DFT results

Within HISS + one-dimensional multiphonon theory with HSE06 coupling, the C$_{\mathrm{i}}$–O$_{\mathrm{i}}$ complex in 4H-carborundum (space group P6$_3$mc) (net spin 0 μB at charge +2 and 1 μB at charge +1) (remark: from an extrapolated curve; other routes probably dominate; such values missed their lab check badly, and real capture can be far faster) is found to have a direct multiphonon capture cross-section at 300 K (electron capture at charge +2) of 3.7e-24 cm².